Simulation summary

r2SCAN gives ZnRbCsS in F-43m a calculated lowest direct band-gap energy E_dir of 2.240 eV.
rVV10 gives C2BiO3 in C2/m (biaxially strained by -2.4% in the (100) plane) a calculated lowest direct band-gap energy E_dir of 2.310 eV.
r2SCAN predicts that GaAlN2 in P4/mmm (at 12 GPa) has a calculated lowest direct band-gap energy E_dir of 3.316 eV.
HSE12s predicts that Al2BN2P in Imm2 (on the lattice of Ga2BN2P) has a calculated lowest direct band-gap energy E_dir of 2.380 eV.
TPSSh predicts that Al2Ga2N3P in Cmm2 (biaxially strained by +0.5% in the (001) plane) has a calculated lowest direct band-gap energy E_dir of 0.738 eV.
LDA gives IrAgRb2F6 in Fm-3m a calculated lowest direct band-gap energy E_dir of 1.429 eV.
r2SCAN predicts that YAlO3 in R-3 has a calculated lowest direct band-gap energy E_dir of 5.392 eV.
PBEsol predicts that Na3TeF in Pm-3m (-1.6% biaxial strain in the (001) plane) has a calculated lowest direct band-gap energy E_dir of 2.503 eV.